With r2SCAN+rVV10, we obtain for a substitutional vanadium impurity at the Ga site in TlSe-type In0.5Ga0.5Te (1 in 8) a calculated gap between filled and empty levels of 0.000 eV. Calculations on a neutral In vacancy (site 1 of 4) in In4Al3As6Sb (Cm) (42-atom cell) with PBEsol+D3 yield a calculated gap between filled and empty levels of 0.000 eV. Calculations on a substitutional Cu impurity at the Mg site (CuMg) in monoclinic MgWO4 (1 in 4) with DD-RSH-CAM yield a calculated gap between filled and empty levels of 6.093 eV, a net spin moment of the cell of 1 μB and a largest spin moment on one atom of 0.915 μB. With optB88-vdW, we obtain for neutral Bi on the Sb site (BiSb) (site 1 of 5) in BiSb5Te9 (No. 156) (45-atom cell) a calculated gap between filled and empty levels of 0.196 eV. With r2SCAN+D3(BJ), we obtain for Hf4TiS4Se6 (P3m1) a calculated gap between filled and empty levels of 0.174 eV. Calculations on a substitutional P impurity at the O site (PO) (site 1 of 2) in Rh2O3(II)-type Fe2O3 (No. 60) (1 in 24) with r2SCAN+rVV10 yield a calculated gap between filled and empty levels of 0.000 eV. With HSE06, we obtain for a neutral Si-site vacancy (VSi) (site 1 of 10) in SnSi5 (No. 1) (36-atom cell) a calculated gap between filled and empty levels of 0.000 eV. With LDA, we obtain for a substitutional Br impurity at the Se site (BrSe) in W3Se2Te4 (No. 187) (1 in 8) a calculated gap between filled and empty levels of 0.000 eV. With r2SCAN, we obtain for a substitutional Se impurity at the As site (SeAs) in SC16 GaAs (1 in 16) a calculated gap between filled and empty levels of 0.000 eV. Calculations on In6Al2P7Sb (R3m) with HSE06 yield a calculated gap between filled and empty levels of 0.107 eV. Calculations on a neutral Sb-on-As antisite (next to 1 Ga and 3 In) in In6GaAs2Sb5 (Cm) (42-atom cell) with PBEsol yield a calculated gap between filled and empty levels of 0.000 eV. Calculations on BaOsTeO6 (No. 149) with HSE03 yield a calculated gap between filled and empty levels of 1.158 eV and a largest spin moment on one atom of 1.576 μB. With PBEsol, we obtain for Pb7S3Se4 (No. 12) a calculated gap between filled and empty levels of 0.161 eV. With HSE06, we obtain for Mg substituting for In (next to 4 Sb) in InAlPSb (R3m) (1 in 8) a calculated gap between filled and empty levels of 0.000 eV. With r2SCAN, we obtain for Mn3Sn2S2 (No. 166) (remark: doubtful: the moment doesn't fit the electron count, so bands are partly filled on this k-mesh) a calculated gap between filled and empty levels of 0.000 eV. With revTPSS, we obtain for a substitutional Ge impurity at the As site (GeAs) (next to 4 Al) in ordered Ga0.25Al0.75As0.5Sb0.5 (No. 160) (1 in 8) a calculated gap between filled and empty levels of 0.000 eV. With r2SCAN, we obtain for a substitutional Nb impurity at the Pd site (NbPd) in pyrite-type PdSe2 (1 in 8) a calculated gap between filled and empty levels of 0.000 eV. Calculations on a neutral F-site vacancy (v_F) in NaSrVF6 (No. 149) (27-atom cell) with HSE06 yield a calculated gap between filled and empty levels of 0.292 eV, a net spin moment of the cell of 7 μB and a largest spin moment on one atom of 2.299 μB. Calculations on a substitutional Te impurity at the As site (TeAs) (site 4 of 4) in ordered In0.875Ga0.125As0.5Sb0.5 (No. 6) (1 in 8) with HSE06 yield a calculated gap between filled and empty levels of 0.000 eV. With HSE06, we obtain for a neutral Gd-site vacancy (v_Gd) (site 2 of 2) in Gd2V2O7 (No. 2) (44-atom cell) (remark: not the ground state) a calculated gap between filled and empty levels of 1.472 eV, a net spin moment of the cell of 54 μB and a largest spin moment on one atom of 6.926 μB. With HSE06, we obtain for a neutral Se vacancy in Pb4S3Se (Pmm2) (32-atom cell) a calculated gap between filled and empty levels of 0.000 eV. Calculations on a neutral As vacancy (site 3 of 4) in In7GaP2As6 (Pmm2) (32-atom cell) with r2SCAN+rVV10 (remark: doubtful: the moment doesn't fit the electron count, so bands are partly filled on this k-mesh) yield a calculated gap between filled and empty levels of 0.000 eV. With DSH, we obtain for a substitutional Li impurity at the Ga site (LiGa) in beta-GaSe (No. 194) (1 in 16) (remark: doubtful: the step to a band edge, which was taken from another method's bands, may not hold here) a calculated gap between filled and empty levels of 0.585 eV. Calculations on a neutral Gd-site vacancy (VGd) in GdBiO3 (No. 8) (30-atom cell) with DD-RSH-CAM yield a calculated gap between filled and empty levels of 2.115 eV, a net spin moment of the cell of 36 μB and a largest spin moment on one atom of 6.980 μB.